Simulation summary

Q: What does r2SCAN+SOC give for a Ca2Pd2Ag(100) slab (Immm) (4.5 Å thick film)?
A: The calculated energy gap is 0.00 eV.

Task: estimate the PBEsol+DMFT result for an ultrathin sheet of MnSnS4 (P2/m) (2 monolayers).
Answer: maximum dynamically screened moment of a d shell in the paramagnetic state 3.133 Bohr magnetons and largest instantaneous d-shell magnetic moment 3.370 Bohr magnetons

Task: estimate the optB88-vdW result for a neutral Nb interstitial in ScAlNb2O8 (Cm) (36-atom cell, from the pure elements) (remark: doubtful: it includes the strain energy of another functional's geometry).
Answer: E_form 1.92 eV

Task: estimate the SevenNet-0 (machine-learned potential) result for Au substituting for Zn in La13Zn2 (P-1) (1 in 4).
Answer: substitution energy -1.00 eV

Task: estimate the r2SCAN result for a HfMn2P2(100) slab (I4/mmm) (3.8 Å thick film).
Answer: surface energy σ 1.09 J/m²

Task: estimate the HSE06 result for a neutral As-on-In antisite (site 2 of 2) in ordered In0.5Ga0.5As0.5Sb0.5 (P1) (periodic cell with 32 atoms).
Answer: calculated largest spacing between adjacent energy levels near the Fermi level 0.204 eV and calculated energy separation between the highest filled and lowest empty states 0.204 eV

Task: estimate the HSE06 result for V4Cr3Ru (Pmmm).
Answer: E_f 0.11 eV/atom

Q: What does HISS give for the (101) surface of CaSc2Pt3 (P4/mmm) (12.4 Å film) (remark: doubtful)?
A: The N(E) within ~0.2 eV of EF is 0.485 states/eV per atom.

Task: estimate the PBE0 result for Ge2Bi2Te5 (P1).
Answer: calculated largest spacing between adjacent energy levels near the Fermi level 1.222 eV and calculated energy separation between the highest filled and lowest empty states 1.222 eV

Q: What does r2SCAN give for SnZrO3 (R-3) (remark: doubtful: it includes the strain energy of another functional's geometry)?
A: The E_f is -2.67 eV/atom.

Task: estimate the AM05 result for HfLi2Au2Hg (Cm).
Answer: average volume per atom 17.0 Å³ per atom

Task: estimate the LDA result for neutral O in an interstitial position in Ti9ZnIn2 (P4/mmm) (periodic cell with 24 atoms).
Answer: N(E) within ~0.4 eV of EF 1.179 states/eV per atom